[AM05] Al₂S₂Te in I4₁md, No. 109: electron band mass = 0.43 m₀
[HSE06] PdHf in P4/nmm, No. 129: mean atomic volume = 18.3 Å³ per atom
[r2SCAN] PtPdZrGe₂ in I-4m2, No. 119: formation energy = -0.59 eV per atom
[PBEsol] PbPdSe in Pca2₁, No. 29: D(E) averaged from about 0.4 eV below to about 0.4 eV above EF = 0.329 states/eV per atom
[LDA] Ni₄Cr in I4/m, No. 87 (remark: doubtful: it includes the strain energy of another functional's geometry): formation energy = -0.05 eV per atom
[r²SCAN-L] YLaC₄ in P4/mmm, No. 123, 1 + 1 superlattice: mean atomic volume = 15.5 Å³ per atom
[SOGGA] CdLaCsS₃ in Cmcm, No. 63: median optical transition energy = 5.700 eV
[r2SCAN] W₃Mo₃Ta₂ in Pmmm, No. 47, 1 + 1 superlattice: D(E) averaged from about 0.4 eV below to about 0.4 eV above EF = 0.420 states/eV per atom
[PET-OMat-S (machine-learned potential)] Cu₂NbTi₃ in P4/mmm, No. 123: elastic stiffness coefficient c44 = 48.41 GPa, frequency of the highest optical mode at Γ in the computed cell = 247.4 cm^-1, polycrystalline Poisson's ratio ν (Hill average) = 0.412
[PBEsol] PtRuMo₂Si₂ in P2₁/c, No. 14, 2 + 2 superlattice: mean atomic volume = 14.0 Å³ per atom
[r2SCAN] Sr2FeCuO4 in Amm2, 1 + 1 superlattice: net spin moment = 0.54 μB/atom
[rev-vdW-DF2] BiSnSe₃ in P2₁/m, No. 11: formation energy = -0.36 eV per atom
[r2SCAN] PbSnZr₆ in P-6m2, No. 187, 1 + 1 superlattice: formation energy = -0.31 eV per atom
[revTPSS] ZrCrV4C2 in Amm2, 1 + 1 superlattice (remark: doubtful: it includes the strain energy of another functional's geometry): formation energy = -0.28 eV per atom
[HSE06] Al₂RuCu in P4/mmm, No. 123, 1 + 1 superlattice: D(E) averaged from about 0.4 eV below to about 0.4 eV above EF = 0.209 states/eV per atom
[HSE06] Cd3MgSe2S2 in R3m, 4 + 4 superlattice: mean atomic volume = 26.5 Å³ per atom